Within HSE, Nb4AsP3 [C2] ((001) in-plane biaxial strain of +1.5%) is found to have a volume of 16.4 Å³ per atom.